Calculated properties

r2SCAN meta-GGA gives Cu₂GaAlTe₄ (I-4) a crystal density of 5.569 g/cm³, an avg. NN distance rNN of 2.593 Å, a unit cell dimension a of 6.038 Å, a c lattice constant of 12.01 Å and a ⟨dNN⟩ (Te site, 4-fold coordination) of 2.610 Å. r2SCAN meta-GGA predicts that GaAlB₂P₄ (Amm2) has a frequency of the lowest Γ-point optical mode (negative values denote imaginary frequencies) of 113.4 cm⁻¹. r2SCAN meta-GGA gives TaPd₅ (C2/m) (remark: without LO-TO splitting) an ω_max(Γ) of 211 cm⁻¹. WC gives Y₂TiNbGe₂ (P-4m2) (remark: doubtful: it includes the strain energy of another functional's geometry) an enthalpy of formation of -0.73 eV per atom. HSE06 hybrid DFT predicts that AlB₂PAs₂ (Imm2) (+1.2% uniaxial deformation along [010]) has a theoretical minimum direct band gap of 1.980 eV, a strain energy of 1.596 meV atom⁻¹ and a tension-positive uniaxial stress of 2.729 GPa. r2SCAN meta-GGA predicts that Au₂SnGeAs₂ (P1) has an enthalpy of formation of -0.09 eV per atom. DFT (PBEsol) gives BaAg₂Br₈ (I422) (+1% uniaxial deformation along [110]) a mean atomic volume of 31.3 Å³/atom. r2SCAN0+SOC gives BaScS₂F (P4/mmm) a theoretical band gap Eg of 3.16 eV.